Simulation summary

Formula & Symmetry & Functional & Bulk modulus K [GPa] \\
\hline
Pd$_3$AuY$_2$ & P4mm & DFT-PBEsol & 117 \\